At the PBE+D3(BJ) level, Ge at the In position (Ge$_{\mathrm{In}}$) (next to 4 As) in In$_2$AlAs$_2$Sb (Imm2) (substitution level 1/10) (remark: doubtful: it includes the strain energy of another functional's geometry) shows an energy of substitution of 0.78 eV.